| Compound | Symmetry | System | Functional | Remark | Result | measured |
|---|---|---|---|---|---|---|
| LiO3Ta | C2/m, monoclinic | - | r²SCAN | - | ε(0) 35.9 | LiO3Ta (R3c): static permittivity 46 (single crystal, approximate typical value) |
| In3SbP3As | Amm2 | - | r²SCAN | - | lowest zone-center optical phonon frequency (negative if imaginary) 15.83 1/cm | - |
| AlGa2InP4 | C2/m, monoclinic | - | r²SCAN | without LO-TO splitting | ω_max(Γ) 321 1/cm | - |
| Au2BaGa2Hf | Amm2, orthorhombic | - | HSE | - | density of states N(E) averaged over approximately E_F ± 0.4 eV 0.346 states/eV per atom | - |
| LaCu2In3 | P6/mmm | - | GGA-PBEsol | without LO-TO splitting | ω_max(Γ) 218 1/cm | - |
| AsAuCaSr | F-43m, cubic | - | GGA-PBEsol | - | elastic tensor component C44 21.29 GPa; Poisson's ratio (Voigt–Reuss–Hill average) 0.269; speed of sound (longitudinal, polycrystalline) 3.675 km s⁻¹; transverse sound velocity v_t of the polycrystalline aggregate 2.067 km s⁻¹; Debye temperature derived from elastic moduli 234.9 K | - |
| Hg3MgTe4 | P-43m, cubic | - | M06-SX | - | V/N 34.9 Å³ per atom | - |
| AlBNP | P3m1, trigonal | +0.75% (0001) biaxial strain | HSE12s | - | calculated minimum direct band gap 2.208 eV | - |